First-principles data

compound & case & method & remark & specific resistance added to the clean boundary's [fΩ m²] & specific resistance [fΩ m²] & mean electron reflection probability [%] & Landauer conductance per area [×10¹⁵ S/m²] \\
\hline
Cu-decorated Σ5 (310)[001] symmetric tilt grain boundary in bcc W & replacing W, 6.3 solute atoms per nm² & PBEsol with spin–orbit coupling + Landauer transport & the same calculation in r2SCAN missed its lab check on pure metals' clean boundaries; the solute changed the boundary's structure; the functionals differ widely on the added resistance; may not be converged & 0.070 & 1.31 & 51.3 & 0.3927 \\
Mo impurity at the fcc Ir Σ9 (221)[1-10] symmetric tilt GB & replacing Ir, 1.13 solute atoms per nm² & LAK + Landauer transport & the same calculation in r2SCAN missed its lab check on pure metals' clean boundaries; may not be converged & 0.052 & 0.726 & 58.3 & 0.8025 \\
(011)-twinned MnP-type NiSi with Ni replaced by Co at the twin boundary & solute coverage of 1.51 nm⁻² & LAK + Landauer transport & the same calculation in r2SCAN missed its lab check on pure metals' clean boundaries; the solute hardly binds there; the solute's site lies off the boundary plane; may not be converged & 0.45 & 2.34 & 56.7 & 0.2424 \\
Ta impurity at the fcc Cu Σ9 (114)[1-10] symmetric tilt GB & replacing Cu, 3.69 solute atoms per nm² & PBEsol + Landauer transport & the same calculation in r2SCAN missed its lab check on pure metals' clean boundaries; a lower structure may exist; may not be converged & 0.396 & 0.514 & 36.8 & 0.7168 \\